Simulation summary

DFT (PBEsol) predicts that diffusion of iridium-site titanium via iridium vacancies in fcc Ir (path: the lowest for long-range travel) (remark: a rival form or path lies close; this method missed its lab check) has a pressure derivative of the migration barrier, dE_m/dP of 3.3 Å³, a strain derivative of the migration barrier for biaxial strain in the (111) plane (tensile positive), minimum over orientations of -154 meV/%, a strain derivative of the migration barrier for biaxial strain in the (111) plane (tensile positive), maximum over orientations of -80 meV/%, a smallest signed change in migration barrier per unit tensile strain over all orientations, uniaxial stress along [100] of -193 meV/% and an upper limit over orientations of the slope of hopping barrier versus tensile strain, uniaxial loading along [100] of 66 meV/%.

DFT (PBEsol) predicts that H_i migration in m-HfO2 (path: the lowest for long-range travel within one plane, charge +1) (remark: a rival form or path lies close; not checked against measurements) has a pressure derivative of the migration barrier, dE_m/dP of 1.2 Å³, a biaxial strain sensitivity of the activation energy for migration, (001) plane, tension positive of -6 meV/% and a change in migration barrier per unit tensile strain, uniaxial stress along [100] of 7 meV/%.